| Compound | Symmetry | Case | Functional | Remark | Result |
|---|---|---|---|---|---|
| monoclinic rubidium zinc iodide RbZnI3 | C2/m | (001) facet, 5.8 Å thick | DFT-LDA | - | VBM depth below vacuum 6.0 eV |
| tetragonal scandium cobalt nickel carbide ScCo2NiC | P4/mmm | neutral C vacancy (V_C), periodic cell with 30 atoms | GGA-PBEsol | - | near-Fermi-level density of states (DOS, window half-width ≈ 0.4 eV) 0.564 states/eV per atom |
| hexagonal Nb2SSe3 | P-6m2 | neutral Se vacancy (V_Se) (site 1 of 3), periodic cell with 36 atoms | MVS | - | near-Fermi-level density of states (DOS, window half-width ≈ 0.4 eV) 0.680 states/eV per atom |
| rhombohedral InSbTe2 | R-3m | (10-10) facet, 6.4 Å thick | WC | - | VBM depth below vacuum 4.5 eV |
| tetragonal MgSc14Hf intermetallic | P4/mmm | - | r²SCAN | - | near-Fermi-level density of states (DOS, window half-width ≈ 0.4 eV) 1.607 states/eV per atom |
| cubic tricopper germanide | Pm-3m | (311) facet, 6.6 Å thick | DFT-LDA | - | near-Fermi-level density of states (DOS, window half-width ≈ 0.2 eV) 0.348 states/eV per atom |
| Ta5Te2 | I4/mmm | sheet, 1 layer | HSE06+D3(BJ) | - | computed electronic band gap 0.0 eV |
| cubic YAg2Al intermetallic | Fm-3m | (110) facet, 11.9 Å thick | GGA-PBEsol | - | near-Fermi-level density of states (DOS, window half-width ≈ 0.2 eV) 0.497 states/eV per atom |
| tetragonal K3RbCl8F4 | I4/mmm | - | HSE | - | volume 26 Å^3/atom |
| TiSnPt2Se8 | P3m1 | Al substituting for Sn, 1 in 4 | r²SCAN+D3(BJ) | - | cell parameter a 3.710 Å; c lattice constant 22.21 Å; average distance from the dopant site to its 6 nearest neighbors 2.569 Å; relative change in volume per atom -2.584 % |
| monoclinic MgCd4S2Se3 | Cm | Zn at the Cd position (Zn_Cd) (site 2 of 4), 1 of 12 replaced | M06-2X | - | computed largest energy gap near the Fermi level 4.218 eV; computed electronic gap between occupied and empty levels 4.218 eV |
| monoclinic Ni7In3 intermetallic | C2/m | (100) facet, 13.0 Å thick | PET-OMat-S (machine-learned potential) | - | specific surface energy 1.3 J m⁻² |
| monoclinic TeSe2 | C2/m | 2D form, 3-layer slab | r²SCAN+rVV10 | - | VBM depth below vacuum 5.0 eV |
| V3Ni5 | Pbam | Fe substituting for V (next to 8 Ni and 4 V), 1 in 12 | r²SCAN+rVV10 | doubtful: the average over energy may be far from the value at the Fermi level itself, and can even change the other way | near-Fermi-level density of states (DOS, window half-width ≈ 0.4 eV) 0.933 states/eV per atom |
| Ca3YAu4 | Im-3m | Na substituting for Ca, 1 in 12 | r²SCAN | - | near-Fermi-level density of states (DOS, window half-width ≈ 0.4 eV) 0.602 states/eV per atom |
| NbWAl6 | C2/m | (010) surface, 9.7 Å film | r²SCAN | - | specific surface energy 1.9 J m⁻² |
| triclinic zinc vanadium oxide ZnVO3 | P-1 | (001) facet, 19.9 Å thick | r²SCAN+rVV10 | doubtful: it includes the strain energy of another functional's geometry | specific surface energy 0.7 J m⁻² |
| tetragonal Ag2Cu5 intermetallic | I4/mmm | (101) facet, 8.2 Å thick | DFT-LDA | - | work function 4.8 eV |
| rhombohedral YAgOSe | R-3m | (11-20) facet, 5.9 Å thick | r²SCAN | doubtful: the cells may differ in a second way, such as a distortion that only some of them made, so their differences needn't come from the stated change | electron affinity (EA) 3.2 eV |
| tetragonal magnesium carbodiimide | I-42d | (110) facet, 15.8 Å thick | HSE | doubtful: the cells may differ in a second way, such as a distortion that only some of them made, so their differences needn't come from the stated change | VBM depth below vacuum 7.2 eV |
| Co2Ni2InSb | P-6m2 | neutral In vacancy, 36-atom cell | PBEsol+DMFT | not the ground state | largest local d moment surviving at long times in the paramagnet 0.926 μ_B; largest instantaneous d-electron local moment 1.600 μ_B |
| tetragonal MgHf2In3 intermetallic | P4/mmm | - | vdW-DF3-opt1 | doubtful: it includes the strain energy of another functional's geometry | formation energy -0.2 eV/atom |
| RbPtO6I | P312 | - | GGA-PBEsol | - | arithmetic mean of the Voigt and Reuss shear moduli 25.26 GPa; VRH Young's modulus 65.92 GPa; c11 160.9 GPa; c12 82.47 GPa; c13 20.05 GPa |
| monoclinic cobalt palladium hafnium germanide Co3Pd3HfGe4 | Pm | - | PET-OMat-S (machine-learned potential) | - | isotropic aggregate VS 2.308 km/s; ΘD (elastic) 315.1 K |